Simulation summary

Cr4 Fe1 Mg1 O8 in Imm2, -1.5% uniaxial strain along [100] by r²SCAN => largest single-site spin moment (m_max) 3.564 Bohr magnetons
Ba2 Cr1 O8 Si2 in Pba2 by r²SCAN => largest single-site spin moment (m_max) 2.010 Bohr magnetons
Na1 O8 V1 W2 in P2/c by PBE+U => largest single-site spin moment (m_max) 1.880 Bohr magnetons
Ca4 Cr6 O16 Re1 in C2 by PBE+U => largest single-site spin moment (m_max) 3.640 Bohr magnetons